DFT results

[rev-vdW-DF2] uncovered (110) surface of TiO2 with the rutile structure, ordered monolayer of the alcohol C18H38O (R-OH → RO* + H*, R = octadecyl, H* on a surface anion), packing density 3.49 molecules/nm², 2 per supercell (remark: this kind of calculation missed its lab check; sensitive to the slab's thickness; protons moved, so the layer isn't quite the equation's product): monolayer thickness (top atom of the uncoated surface to top atom of the molecules, excluding H) = 14.7 Å
[LAK on r²SCAN geometries] amorphous In-Ga oxide (In:Ga = 3:1), In atom (bonded to 5 O; 4.00 Å from the defect) at an O vacancy holding two H (charge +2; as one H on metal and a hydroxyl; the missing O was bonded to 3 In and 1 Ga; nearest metals In at 2.1 Å, Ga at 2.2 Å, In at 2.2 Å, In at 2.5 Å and In at 3.4 Å) (remark: such values missed their lab check, which had only other elements; a learned potential made the glass): ¹¹⁵In C_Q = 290 MHz
[DD-PBE0 on HSE06 geometries] baddeleyite (zirconium(IV) oxide), Al on the Zr site neighboring a vacancy on the O sublattice, charge 0, spin 1/2, on the O site with 3 Zr at a mean 2.09 Å, about C1 symmetry, nucleus: O with 1 Al at 1.92 Å and 2 Zr at 2.04 to 2.07 Å, 3.7 Å from the atom with the most spin: isotropic part of the ¹⁷O hyperfine tensor = -12.2 MHz, ¹⁷O dipolar hyperfine coupling T (A∥ = a_iso + 2T) = -2.18 MHz, spin-up minus spin-down electron count in the atom's Voronoi cell = 0.035 electrons
[r²SCAN+rVV10] H-terminated Si(001)-(2×1), band of the Ge-B stretch of BH2 bonded to two Ge (the lower in wavenumber of 2 such; one mode per cell) at the reacting site after the step BH3(g) + H* → BH2* + H2(g) (at a surface Ge atom next to Ge), supercell cross-section 2.4 nm² (remark: the product may have lower forms): vibrational frequency in the harmonic approximation = 351 1/cm, harmonic wavenumber after deuteration (H → D) = 327 1/cm
[HSE06//r²SCAN+rVV10] GaN(0001) (initially 0.75 ML NH2 + 0.25 ML NH3 filling the Ga top sites) with 1.0 Br atoms per nm² in place of NH2, 1.05 nm^2 surface supercell (remark: the polar slab has an unscreened field): change in vacuum level on surface modification, aligned to the potential in the slab interior = 0.35 eV
[r²SCAN on HSE06 geometries] zinc-blende GaAs [F-43m], Mn on Ga's site, charge 0, spin 2, about C3v symmetry, nucleus: Ga with 4 As at 2.45 to 2.46 Å, 4.0 Å from the atom with the most spin, mean of 3 alike (remark: the isotropic part lacks core polarization; in a test radical the isotropic part was over 25% off the all-electron value): isotropic hyperfine parameter a(⁶⁹Ga) = 16.8 MHz, b(⁶⁹Ga) (axial hf term, A∥ = a + 2b) = -0.11 MHz
[HSE06 (partly with r²SCAN force constants) + T-matrix and Boltzmann transport] cubic boron monoarsenide [F-43m], Hf on the B site, RTA at 300 K, 1×10²⁰ cm⁻³ defects in the -1 charge state, Hf displaced on relaxation into an interstitial–vacancy-like pair, without phonon–carrier scattering (remark: the same calculation in r2SCAN missed its lab check on dopants that give free carriers; may not be converged in the phonon mesh; rough, as its electronic state depends on the k-points; rough, as a distortion around the defect is nearly unstable): phonon frequency at 50% thermal conductivity accumulation = 1.0 THz, MFP at the 50% point of the phonon thermal conductivity accumulation function = 840 nm
[r²SCAN+rVV10] Sr:Hf0.25Zr0.75O2 in the antipolar Pbca phase, 6.25 cation% Sr, with compensating V_O on 3.12% of O sites, zero pressure, one Zr23Hf7Sr2O62 SQS: effective coordination number of oxygen = 3.3, mean interatomic distance from O to its bonded neighbors = 2.139 Å
[PBEsol on HSE06 geometries] alpha-aluminum(III) oxide, Ca on the Al site, charge +1, spin 1, about C1 symmetry, nucleus: O with 4 Al at 1.87 to 2.16 Å and 1 O at 2.14 Å, with the most spin, mean of 2 alike: isotropic part of the ¹⁷O hyperfine tensor = -17.4 MHz, ¹⁷O dipolar hyperfine coupling T (A∥ = a_iso + 2T) = -29.8 MHz, ¹⁷O quadrupolar coupling constant CQ = -5.74 MHz, spin-up minus spin-down electron count in the atom's Voronoi cell = 0.371 electrons
[PBEsol on r²SCAN+rVV10 geometries] freestanding ZrO2 membrane with (001) faces and 6 cation layers, derived from the polar oIII polymorph (Pca2_1), polar axis: c, cell: 1x2 (53 Å²), adsorbates per cell: 2 each of OH⁻ (positive face) and H⁺ (negative face), dopants per cell: 2 Sm on Zr sites (middle layers), O vacancies per cell: 1 (remark: not checked against measurements; the doped film is only metastable; includes a rearrangement of a face; sensitive to the arrangement of H; its sign can depend on which middle layer the dopants took): doping-induced change in the vacuum level difference (positive polar surface minus negative polar surface) = -1.33 eV
[r²SCAN on r²SCAN+rVV10 geometries] TaN(100) (cubic, clean, distorted), N atom (bonded to 2 C and Si) of intact adsorbed SiH(NMe2)3, surface concentration Γ = 0.65 nm⁻² (remark: the thin slab distorts; the surface is metastable, as it has a lower form): ground-state QTAIM charge of N = -1.53 e
[RPBE//r²SCAN+rVV10] F-covered monoclinic HfO2(-111), 18.3 F atoms/nm², reaction Hf* + 4 F* + 4 iPrOH(g) → Hf vacancy + Hf(OiPr)4(g) + 4 HF(g) at a top Hf atom (originally bonded to 6 F; already out on the surface, 6.3 Å from its lattice site), 1.31 nm² supercell with the surface rebuilt (remark: r2SCAN+rVV10 missed its lab check on which materials etch; the surface has many rebuilt forms, and lower ones may exist; the surface is metastable, as it has a lower form): ΔE_overall per atom removed = 3.12 eV
[HSE06 on r²SCAN geometries] SiGe (F-43m) with V on 6.25% of the Ge sites (1.5×10²¹ cm⁻³), ordered alloy, periodic array of neutral dopants, at the undoped r2SCAN lattice, no spin-orbit coupling (remark: not checked against measurements; unreliable, as the coarse k-mesh may polarize the carriers falsely; its carriers are neither clearly free nor bound): spin splitting at the bottom of the conduction band (E_minority − E_majority) = -0.070 eV
[r²SCAN+rVV10] otherwise hydrogen-covered 4H-SiC(0001), reaction PH3(g) → PH2* + H* (dissociative adsorption) at two neighbouring top atoms (bare Si and bare Si), periodic surface cell, 0.98 nm² (remark: this method missed its lab check on barriers; a spin crossing wasn't calculated; its electronic state is in doubt): apparent barrier referenced to separated reactants = -0.94 eV
[ωB97M-V/SMD//B3LYP-D4] the first intermediate in the aqueous cleavage of the Si-O bond of SiF3-OHf(OH)3 (a cluster model of a silicate of Hf) by acid hydrolysis with H3O⁺, 3 further explicit waters, etchant at 1 mol/L, associative path; at this point: adduct: Wiberg bond index of the Si–O bond to the leaving group = 0.72, IAO net charge q(Si) of the central atom = 1.99 e, IAO atomic charge on the departing O atom = -0.91 e
[r2SCAN meta-GGA] cubic niobium(III) nitride (NbN) [Fm-3m], relaxed [111] tensile loading at a fixed hydrostatic pressure of −2 GPa, stress and strain measured from equilibrium at that pressure (remark: in r2SCAN the structure is unstable, or nearly so, even before it's strained): ε_trans (⊥ load, ⊥ [1-10]) at ε_axial = +45% = -8.5 %, ε_trans (⊥ load, ⊥ [1-10]) at ε_axial = +47.5% = -8.6 %, ε_trans (⊥ load, ⊥ [1-10]) at ε_axial = +50% = -8.8 %, ε_trans (⊥ load, ⊥ [1-10]) at ε_axial = +52.5% = -8.9 %, ε_trans (⊥ load, ⊥ [1-10]) at ε_axial = +55% = -9.0 %, ε_trans (⊥ load, ⊥ [1-10]) at ε_axial = +57.5% = -9.0 %